{"formula": "Sr2(BN2)(N3)", "sg": "R-3m", "xc": "r²SCAN", "volume [Å³ per atom]": 18.2}
{"formula": "LiNiP", "sg": "P4/nmm", "xc": "r²SCAN", "resistivity at 300 K [μΩ cm]": 32.9}